At the HSE06 hybrid DFT level, TiCuAu in P6/mmm (1 + 1 superlattice) shows an average DOS within approximately ±0.4 eV of the Fermi level of 0.512 states/eV per atom. At the OFR2 level, CdHgMgSe4Zn in Pmm2, orthorhombic (1 + 1 superlattice) shows a m_h* (harmonic average over directions) of 0.243 mₑ. According to MS-PBEl, AgCdRbSe2 in I-4m2, tetragonal has a calculated band gap of 1.01 eV. At the vdW-DF-cx level, CoIrSi3V in R3m, rhombohedral (1 + 1 superlattice) shows an average DOS within approximately ±0.4 eV of the Fermi level of 0.591 states/eV per atom. At the GW (G0W0 from PBE) level, cubic AlN in F-43m, cubic shows a calculated band gap of 4.74 eV. In experiments on it, the band gap is 5.34 eV (zincblende). According to PET-MAD-S 1.6 (machine-learned potential), CdGe2MgP4 in R3m, rhombohedral (1 + 1 superlattice) has a cell volume per atom of 22.9 Å³/atom. According to WC, Mg2S4SeTeZn4 in Cm, monoclinic (remark: doubtful: it includes the strain energy of another functional's geometry) has an E_f of -0.92 eV per atom. According to DFT (PBEsol), AlCu2GaO4 in P2/c, monoclinic (2 + 2 superlattice) has an effective mass of electrons of 0.57 mₑ. At the r2SCAN+rVV10 level, a sheet of Te2Se (two layers, turned 180°, Te over Te) (remark: doubtful) shows an electron affinity χ of 5.35 eV. According to HSE06 hybrid DFT, AgAl2LaPdPt in P2/m, monoclinic (1 + 1 superlattice) has a cell volume per atom of 19.4 Å³/atom. At the r2SCAN meta-GGA level, AgAl2BrS3 in Cm, monoclinic shows an E_f of -1.09 eV per atom. At the SOGGA level, B3Mo2 in Cmcm, orthorhombic shows a cell volume per atom of 9.2 Å³/atom.